transition-state theory on HSE06-D3(BJ)//r²SCAN+rVV10 gives the reaction NH3(g) + CH3* → NH2* + CH4(g) (exchange with a surface group; the molecule's H atom bonds to the surface group's C atom, and the rest of the molecule stays on the surface) at a surface Ga atom on otherwise H-covered GaN(0001), strained by −3.0% in its plane (H on three top atoms in four, a neighbouring Ga bears H, 0.99 nm² cell) (remark: not checked against measurements) a common logarithm of the barrier-crossing frequency per free site, in s⁻¹, from the gas at 1 Torr and 700 °C of 3.8, a common logarithm of the barrier-crossing frequency per free site, in s⁻¹, from the gas at 1 Torr and 900 °C of 3.5, a common logarithm of the barrier-crossing frequency per free site, in s⁻¹, from the gas at 1 Torr and 1100 °C of 3.4, a log10 of the surface reaction rate constant in s⁻¹, starting from the adsorbed state, at 700 °C of 5.5, a log10 of the surface reaction rate constant in s⁻¹, starting from the adsorbed state, at 900 °C of 6.8 and a log10 of the surface reaction rate constant in s⁻¹, starting from the adsorbed state, at 1100 °C of 7.8.
transition-state theory on r²SCAN+rVV10 predicts that the reaction H2S → SH* + H* (dissociative adsorption) on clean InP(110) (surface cell area 1.47 nm²) (remark: this method missed its lab check on barriers) has a common logarithm of the barrier-crossing frequency per free site, in s⁻¹, from the gas at 1 Torr and 200 °C of 2.8, a common logarithm of the barrier-crossing frequency per free site, in s⁻¹, from the gas at 1 Torr and 300 °C of 2.8, a common logarithm of the barrier-crossing frequency per free site, in s⁻¹, from the gas at 1 Torr and 400 °C of 2.7, a log10 of the surface reaction rate constant in s⁻¹, starting from the adsorbed state, at 100 °C of 2.4, a log10 of the surface reaction rate constant in s⁻¹, starting from the adsorbed state, at 200 °C of 4.6 and a log10 of the surface reaction rate constant in s⁻¹, starting from the adsorbed state, at 300 °C of 6.1.
transition-state theory on HSE06-D3(BJ)//r²SCAN+rVV10 gives the reaction O-H* + SnCl4 → O-SnCl3* + HCl (first ligand exchange) on α-cristobalite SiO2(101) with 4.9 single silanols per nm² (1.63 nm² cell) (remark: r2SCAN+rVV10 missed its lab check on barriers; the products lie above the transition state) a common logarithm of the reaction rate in s⁻¹ per open site under 1 Torr of reactant gas at 100 °C of -2.3, a common logarithm of the reaction rate in s⁻¹ per open site under 1 Torr of reactant gas at 200 °C of -1.7, a common logarithm of the reaction rate in s⁻¹ per open site under 1 Torr of reactant gas at 300 °C of -1.3, a common logarithm of the reaction rate in s⁻¹ per open site under 1 Torr of reactant gas at 400 °C of -1.1, a base-10 logarithm of the forward reaction rate constant (s⁻¹) from the adsorbed complex at 100 °C of 1.2 and a base-10 logarithm of the forward reaction rate constant (s⁻¹) from the adsorbed complex at 200 °C of 3.5.
transition-state theory on r²SCAN+rVV10 predicts that the etch step H(g) → H (on the site's neighbour Si), with the surface's Si-Si parted (the first reaction of H• near the Ge-Si back bond of (*Ge)(*Si)(*SiCl)GeCl) on Cl/Si$_{0.5}$Ge$_{0.5}$(100)-(2×1) at a coverage of one Cl on each dimer atom (near the site: one Si that starts bonded to Si at 2.35, Si at 2.37, Si at 2.38 and Ge at 2.41 Å, 1.22 nm² cell) (remark: this method missed its lab check on barriers; another bond may react more easily; one random arrangement of the alloy; semilocal DFT tends to lower or remove radicals' barriers; the saddle may be that of another motion) has a log10 of the elementary-step rate per free surface site in s⁻¹ from the gas at p = 1 Torr and T = 25 °C of 5.6, a log10 of the elementary-step rate per free surface site in s⁻¹ from the gas at p = 1 Torr and T = 250 °C of 5.5 and a log10 of the elementary-step rate per free surface site in s⁻¹ from the gas at p = 1 Torr and T = 600 °C of 5.4.
transition-state theory on rev-vdW-DF2//r²SCAN+rVV10 gives the etch step (*Ge)3GeH + MeOH(g) → (*Ge)3Ge(OCH3) + H2(g) (MeOH replacing H) on H-Ge(111) surface with each top Ge atom singly terminated (1.25 nm² supercell) (remark: r2SCAN+rVV10 missed its lab check on barriers) a log10 of the elementary-step rate per free surface site in s⁻¹ from the gas at p = 1 Torr and T = 25 °C of -18.9, a log10 of the elementary-step rate per free surface site in s⁻¹ from the gas at p = 1 Torr and T = 250 °C of -10.0, a log10 of the elementary-step rate per free surface site in s⁻¹ from the gas at p = 1 Torr and T = 600 °C of -5.0, a log10 k (k in s⁻¹, reaction from the adsorbed state, 25 °C) of -11.5 and a log10 k (k in s⁻¹, reaction from the adsorbed state, 250 °C) of -1.7.
transition-state theory on HSE06-D3(BJ)//r²SCAN+rVV10 with a CCSD(T) cluster correction predicts that the reaction O-H* + InMe3 → O-InMe2* + CH4 (first ligand exchange) on β-Si$_3$N$_4$(0001) (OH: 6.0/nm², NH: 6.0/nm²) (1.50 nm² surface cell) (remark: r2SCAN+rVV10 missed its lab check on barriers) has a common logarithm of the reaction rate in s⁻¹ per open site under 1 Torr of reactant gas at 100 °C of 2.6, a common logarithm of the reaction rate in s⁻¹ per open site under 1 Torr of reactant gas at 200 °C of 2.3, a common logarithm of the reaction rate in s⁻¹ per open site under 1 Torr of reactant gas at 300 °C of 2.1, a common logarithm of the reaction rate in s⁻¹ per open site under 1 Torr of reactant gas at 400 °C of 2.0, a base-10 logarithm of the forward reaction rate constant (s⁻¹) from the adsorbed complex at 100 °C of 3.9 and a base-10 logarithm of the forward reaction rate constant (s⁻¹) from the adsorbed complex at 200 °C of 5.9.
transition-state theory on r²SCAN+rVV10 gives the reaction AsH3(g) + Cl* → AsH2* + HCl(g) (exchange with a surface group; the two bonds swap partners) at a surface Sn atom next to Ge on Ge(001)-2x1:Cl (surface cell area 2.56 nm²) (remark: not checked against measurements) a common logarithm of the barrier-crossing frequency per free site, in s⁻¹, from the gas at 1 Torr and 300 °C of -3.3, a common logarithm of the barrier-crossing frequency per free site, in s⁻¹, from the gas at 1 Torr and 400 °C of -2.5, a common logarithm of the barrier-crossing frequency per free site, in s⁻¹, from the gas at 1 Torr and 500 °C of -1.9 and a log10 of the surface reaction rate constant in s⁻¹, starting from the adsorbed state, at 300 °C of 5.6.
transition-state theory on HSE06-D3(BJ)//r²SCAN+rVV10 predicts that the reaction Sb(CH3)3(g) → Sb(CH3)2* + CH3* (dissociative adsorption; Sb(CH3)2 goes to the Sb atom and CH3 to the Al atom) at two bonded surface atoms (bare Al and bare Sb) on clean AlSb(110) (1.61 nm² cell) (remark: r2SCAN+rVV10 missed its lab check on barriers; a higher saddle may lie on the way) has a common logarithm of the barrier-crossing frequency per free site, in s⁻¹, from the gas at 1 Torr and 400 °C of -1.5, a common logarithm of the barrier-crossing frequency per free site, in s⁻¹, from the gas at 1 Torr and 550 °C of -0.9, a common logarithm of the barrier-crossing frequency per free site, in s⁻¹, from the gas at 1 Torr and 700 °C of -0.5, a log10 of the surface reaction rate constant in s⁻¹, starting from the adsorbed state, at 400 °C of 0.3, a log10 of the surface reaction rate constant in s⁻¹, starting from the adsorbed state, at 550 °C of 2.8 and a log10 of the surface reaction rate constant in s⁻¹, starting from the adsorbed state, at 700 °C of 4.5.
transition-state theory on rev-vdW-DF2//r²SCAN+rVV10 predicts that the etch step CH3F(g) → CH3 (on 1 O) + F (on 1 Ge) (CH3F breaking its C-F bond) on clean rutile-type GeO$_2$(110) (1.07 nm² supercell) (remark: not checked against measurements; sensitive to the slab's thickness) has a log10 of the elementary-step rate per free surface site in s⁻¹ from the gas at p = 1 Torr and T = 25 °C of -11.4, a log10 of the elementary-step rate per free surface site in s⁻¹ from the gas at p = 1 Torr and T = 250 °C of -5.6, a log10 of the elementary-step rate per free surface site in s⁻¹ from the gas at p = 1 Torr and T = 600 °C of -2.2, a log10 k (k in s⁻¹, reaction from the adsorbed state, 25 °C) of -10.9, a log10 k (k in s⁻¹, reaction from the adsorbed state, 250 °C) of -0.8 and a log10 k (k in s⁻¹, reaction from the adsorbed state, 600 °C) of 4.7.
transition-state theory on RPBE//r²SCAN+rVV10 gives the ligand transfer F* + HCl → Cl* + HF, which hands Cl to a top Sc atom (originally bonded to 6 F) on ScF3(100) at its sixfold site (1.62 nm² cell) (remark: r2SCAN+rVV10 missed its lab check on barriers; a barrierless path may exist; a higher saddle may lie on the way; a lower path may exist; the products lie above the transition state) a log10 of the gas-surface reaction rate per open site in s⁻¹ at 1 Torr and 150 °C, gas phase as the initial state of -1.4, a log10 of the gas-surface reaction rate per open site in s⁻¹ at 1 Torr and 250 °C, gas phase as the initial state of -0.8 and a log10 of the gas-surface reaction rate per open site in s⁻¹ at 1 Torr and 350 °C, gas phase as the initial state of -0.4.
transition-state theory on ωB97M-V//r²SCAN+rVV10 with a CCSD(T) cluster correction predicts that the reaction H(g) + F* → HF(g) (abstraction by a radical) at a surface Si atom on 4H-SiC (11$\bar{2}$0) surface with the remaining sites H-covered (next to an H-covered C atom, in-plane cell area 1.07 nm²) (remark: r2SCAN+rVV10 missed its lab check on barriers; a barrierless path may exist; a lower path may exist) has a common logarithm of the barrier-crossing frequency per free site, in s⁻¹, from the gas at 1 Torr and 1100 °C of -1.5, a common logarithm of the barrier-crossing frequency per free site, in s⁻¹, from the gas at 1 Torr and 1350 °C of -0.3 and a common logarithm of the barrier-crossing frequency per free site, in s⁻¹, from the gas at 1 Torr and 1600 °C of 0.6.
transition-state theory on r²SCAN+rVV10 predicts that the reaction O-Ta(NMe2)4* + H2O → O-Ta(NMe2)3(OH)* + HNMe2 (co-reactant's ligand exchange; following O-H* + Ta(NMe2)5 → O-Ta(NMe2)4* + HNMe2; the grafted Ta is bonded to one O of the surface) on hydroxylated Al$_2$O$_3$(0001) of the α phase, with 15.3 bridging OH groups per nm² (1.37 nm² surface cell) (remark: this method missed its lab check on barriers; a higher saddle may lie on the way) has a common logarithm of the reaction rate in s⁻¹ per open site under 1 Torr of reactant gas at 100 °C of 1.9, a common logarithm of the reaction rate in s⁻¹ per open site under 1 Torr of reactant gas at 200 °C of 1.8, a common logarithm of the reaction rate in s⁻¹ per open site under 1 Torr of reactant gas at 300 °C of 1.7, a common logarithm of the reaction rate in s⁻¹ per open site under 1 Torr of reactant gas at 400 °C of 1.7, a base-10 logarithm of the forward reaction rate constant (s⁻¹) from the adsorbed complex at 100 °C of 4.1 and a base-10 logarithm of the forward reaction rate constant (s⁻¹) from the adsorbed complex at 200 °C of 5.7.
transition-state theory on r²SCAN+rVV10 gives the reaction CCl4(g) → CCl3* + Cl* (dissociative adsorption; CCl3 goes to the As atom and Cl to the Ga atom) at two top atoms that face each other across a trough (bare Ga and bare As) on clean GaAs (110) facet (surface cell area 1.35 nm²) (remark: this method missed its lab check on barriers; its electronic state is in doubt; the path was followed in a higher electronic state) a common logarithm of the barrier-crossing frequency per free site, in s⁻¹, from the gas at 1 Torr and 400 °C of 2.4, a common logarithm of the barrier-crossing frequency per free site, in s⁻¹, from the gas at 1 Torr and 550 °C of 2.5, a common logarithm of the barrier-crossing frequency per free site, in s⁻¹, from the gas at 1 Torr and 700 °C of 2.6, a log10 of the surface reaction rate constant in s⁻¹, starting from the adsorbed state, at 400 °C of 9.9, a log10 of the surface reaction rate constant in s⁻¹, starting from the adsorbed state, at 550 °C of 10.5 and a log10 of the surface reaction rate constant in s⁻¹, starting from the adsorbed state, at 700 °C of 10.8.
transition-state theory on r²SCAN+rVV10 predicts that the etch step (*Si)3Si• + PF5(g) → (*Si)3SiF + PF4(g) (the dangling bond taking F from PF5) on Si(111) capped by a monolayer of F, one on each topmost Si (surface unit cell of 1.15 nm²) (remark: this method missed its lab check on barriers; a structure isn't fully relaxed; semilocal DFT tends to lower or remove radicals' barriers) has a log10 of the gas-surface reaction rate per open site in s⁻¹ at 1 Torr and 25 °C, gas phase as the initial state of -8.4, a log10 of the gas-surface reaction rate per open site in s⁻¹ at 1 Torr and 250 °C, gas phase as the initial state of -4.2 and a log10 of the gas-surface reaction rate per open site in s⁻¹ at 1 Torr and 600 °C, gas phase as the initial state of -1.7.
transition-state theory on RPBE//r²SCAN+rVV10 gives the reaction O-InMe(dmp)* + H2O → O-In(OH)(dmp)* + CH4 (co-reactant's ligand exchange; following O-H* + InMe2(dmp) → O-InMe(dmp)* + CH4; the grafted In is bonded to two OH of the surface; dmp = 3-dimethylaminopropyl) on hydroxylated rutile-SnO$_2$(110) carrying 4.7 terminal OH nm⁻² and 4.7 bridging OH nm⁻² (surface cell area 1.29 nm²) (remark: r2SCAN+rVV10 missed its lab check on barriers; a higher saddle may lie on the way; a lower path may exist; sensitive to the slab's thickness) a common logarithm of the barrier-crossing frequency per free site, in s⁻¹, from the gas at 1 Torr and 100 °C of -13.9, a common logarithm of the barrier-crossing frequency per free site, in s⁻¹, from the gas at 1 Torr and 200 °C of -10.5, a common logarithm of the barrier-crossing frequency per free site, in s⁻¹, from the gas at 1 Torr and 300 °C of -8.3, a common logarithm of the barrier-crossing frequency per free site, in s⁻¹, from the gas at 1 Torr and 400 °C of -6.7, a log10 of the surface reaction rate constant in s⁻¹, starting from the adsorbed state, at 100 °C of -6.3 and a log10 of the surface reaction rate constant in s⁻¹, starting from the adsorbed state, at 200 °C of -2.3.
transition-state theory on HSE06-D3(BJ)//r²SCAN+rVV10 predicts that the reaction O-ZnMe* + H2O → O-Zn(OH)* + CH4 (co-reactant's ligand exchange; following O-H* + ZnMe2 → O-ZnMe* + CH4; the grafted Zn is bonded to two O of the surface) on amorphous InGaZnO4 with 6.9 OH per nm² (1.16 nm² cell) (remark: r2SCAN+rVV10 missed its lab check on barriers; a lower path may exist; one patch of a glass that a learned potential made; the barrier may be largely the molecule's release from another site) has a common logarithm of the reaction rate in s⁻¹ per open site under 1 Torr of reactant gas at 200 °C of -4.9, a common logarithm of the reaction rate in s⁻¹ per open site under 1 Torr of reactant gas at 300 °C of -3.9, a common logarithm of the reaction rate in s⁻¹ per open site under 1 Torr of reactant gas at 400 °C of -3.1, a base-10 logarithm of the forward reaction rate constant (s⁻¹) from the adsorbed complex at 100 °C of -6.6, a base-10 logarithm of the forward reaction rate constant (s⁻¹) from the adsorbed complex at 200 °C of -2.6 and a base-10 logarithm of the forward reaction rate constant (s⁻¹) from the adsorbed complex at 300 °C of 0.0.
transition-state theory on r²SCAN+rVV10 predicts that the reaction H2(g) + CH3* → H* + CH4(g) (exchange with a surface group; the molecule's H atom bonds to the surface group's C atom, and the rest of the molecule stays on the surface) at a surface In atom on otherwise unpassivated InSb(110) surface (next to an H-covered Sb atom, in-plane cell area 1.80 nm²) (remark: not checked against measurements) has a common logarithm of the barrier-crossing frequency per free site, in s⁻¹, from the gas at 1 Torr and 300 °C of -7.8, a common logarithm of the barrier-crossing frequency per free site, in s⁻¹, from the gas at 1 Torr and 400 °C of -6.2 and a common logarithm of the barrier-crossing frequency per free site, in s⁻¹, from the gas at 1 Torr and 500 °C of -5.0.
transition-state theory on r²SCAN+rVV10 gives the etch step PF3(g) → F (on 1 Ti) + PF2 (on 1 O and 1 Ti) (PF3 breaking its P-F bond) on tetragonal SrTiO$_3$(001) exposing a bare TiO$_2$ surface plane (surface unit cell of 1.21 nm²) (remark: not checked against measurements) a log10 of the gas-surface reaction rate per open site in s⁻¹ at 1 Torr and 600 °C, gas phase as the initial state of 4.1.
transition-state theory on RPBE//r²SCAN+rVV10 gives the reaction N2H4(g) + CH3* → N2H3* + CH4(g) (exchange with a surface group; the molecule's H atom bonds to the surface group's C atom, and the rest of the molecule stays on the surface) at a surface In atom on otherwise H-covered InN(0001) (H on three top atoms in four, a neighbouring In bears H, 1.30 nm² cell) (remark: not checked against measurements) a common logarithm of the barrier-crossing frequency per free site, in s⁻¹, from the gas at 1 Torr and 400 °C of -2.9, a common logarithm of the barrier-crossing frequency per free site, in s⁻¹, from the gas at 1 Torr and 550 °C of -2.1, a common logarithm of the barrier-crossing frequency per free site, in s⁻¹, from the gas at 1 Torr and 700 °C of -1.6, a log10 of the surface reaction rate constant in s⁻¹, starting from the adsorbed state, at 400 °C of 3.3, a log10 of the surface reaction rate constant in s⁻¹, starting from the adsorbed state, at 550 °C of 5.0 and a log10 of the surface reaction rate constant in s⁻¹, starting from the adsorbed state, at 700 °C of 6.1.
transition-state theory on RPBE//r²SCAN+rVV10 predicts that the etch step SF4(g) → 2 F (each on 1 In) + SF2 (on 1 As) (SF4 breaking its S-F bond) on clean InAs(110) (surface unit cell of 1.57 nm²) (remark: not checked against measurements; the saddle may be that of another motion) has a log10 of the gas-surface reaction rate per open site in s⁻¹ at 1 Torr and 25 °C, gas phase as the initial state of -3.8, a log10 of the gas-surface reaction rate per open site in s⁻¹ at 1 Torr and 250 °C, gas phase as the initial state of -1.8 and a log10 of the gas-surface reaction rate per open site in s⁻¹ at 1 Torr and 600 °C, gas phase as the initial state of -0.5.
transition-state theory on ωB97M-V//r²SCAN+rVV10 predicts that the ligand transfer F* + GeCl4 → Cl* + GeFCl3, which hands Cl to a top Zn atom (originally bonded to 5 F) on (110) surface of ZnF$_2$ (surface unit cell of 1.65 nm²) (remark: r2SCAN+rVV10 missed its lab check on barriers; the products lie above the transition state) has a log10 of the gas-surface reaction rate per open site in s⁻¹ at 1 Torr and 150 °C, gas phase as the initial state of 2.6, a log10 of the gas-surface reaction rate per open site in s⁻¹ at 1 Torr and 250 °C, gas phase as the initial state of 2.2, a log10 of the gas-surface reaction rate per open site in s⁻¹ at 1 Torr and 350 °C, gas phase as the initial state of 2.0, a log10 of the surface reaction rate constant in s⁻¹ at 150 °C, from the adsorbed state of 5.4, a log10 of the surface reaction rate constant in s⁻¹ at 250 °C, from the adsorbed state of 6.7 and a log10 of the surface reaction rate constant in s⁻¹ at 350 °C, from the adsorbed state of 7.5.
transition-state theory on RPBE//r²SCAN+rVV10 predicts that the ligand transfer F* + SOCl2 → Cl* + SOFCl, which hands Cl to the added Zr atom (originally bonded to 6 F) on β-ZrF4(100) with one added ZrF4 unit (1.54 nm² cell) (remark: r2SCAN+rVV10 missed its lab check on barriers; a higher saddle may lie on the way; the barrier may be largely the molecule's release from another site) has a log10 of the gas-surface reaction rate per open site in s⁻¹ at 1 Torr and 150 °C, gas phase as the initial state of -13.6, a log10 of the gas-surface reaction rate per open site in s⁻¹ at 1 Torr and 250 °C, gas phase as the initial state of -10.9 and a log10 of the gas-surface reaction rate per open site in s⁻¹ at 1 Torr and 350 °C, gas phase as the initial state of -9.0.
transition-state theory on rev-vdW-DF2//r²SCAN+rVV10 gives the reaction OH* + NH3 → NH2* + H2O (surface group's replacement) on hydroxylated beta-Ga$_2$O$_3$ (010) surface with 5.8 terminal and 5.8 bridging OH groups per square nanometre (surface cell area 1.37 nm²) (remark: not checked against measurements; the barrier may be largely the molecule's release from another site; the products lie above the transition state) a common logarithm of the barrier-crossing frequency per free site, in s⁻¹, from the gas at 1 Torr and 200 °C of 2.3, a common logarithm of the barrier-crossing frequency per free site, in s⁻¹, from the gas at 1 Torr and 300 °C of 2.3, a common logarithm of the barrier-crossing frequency per free site, in s⁻¹, from the gas at 1 Torr and 400 °C of 2.3, a log10 of the surface reaction rate constant in s⁻¹, starting from the adsorbed state, at 100 °C of 0.9, a log10 of the surface reaction rate constant in s⁻¹, starting from the adsorbed state, at 200 °C of 3.5 and a log10 of the surface reaction rate constant in s⁻¹, starting from the adsorbed state, at 300 °C of 5.1.
transition-state theory on rev-vdW-DF2//r²SCAN+rVV10 gives the etch step CH3F(g) → CH3 (on 3 Ta) + F (on 3 Ta) (CH3F breaking its C-F bond) on adsorbate-free Ta(110) (surface unit cell of 1.23 nm²) (remark: not checked against measurements) a log10 of the gas-surface reaction rate per open site in s⁻¹ at 1 Torr and 25 °C, gas phase as the initial state of 1.0, a log10 of the gas-surface reaction rate per open site in s⁻¹ at 1 Torr and 250 °C, gas phase as the initial state of 2.0, a log10 of the gas-surface reaction rate per open site in s⁻¹ at 1 Torr and 600 °C, gas phase as the initial state of 2.8, a log10 of the surface reaction rate constant in s⁻¹ at 25 °C, from the adsorbed state of 6.8, a log10 of the surface reaction rate constant in s⁻¹ at 250 °C, from the adsorbed state of 9.6 and a log10 of the surface reaction rate constant in s⁻¹ at 600 °C, from the adsorbed state of 11.1.